RhNi3Cu3Al (space group R3m)
functional: HSE
computed VBM–CBM gap: 0.00 eV

VCrB2 (space group Cm)
functional: SevenNet-0 (machine-learned potential)
volume per atom: 8.7 Å3/atom

Co₇Sn (space group Fm-3m, cubic), at the lattice parameters of Pd₇Sn
functional: r²SCAN
nearest-neighbor distance averaged over all atoms: 2.800 angstrom
average distance from the Co site to its 12 nearest neighbors: 2.800 angstrom

Bi₂RuFeO₆ (space group P4/mmm, tetragonal), under an applied pressure of 20 GPa
functional: r²SCAN
net spin moment: 0.60 Bohr magnetons per atom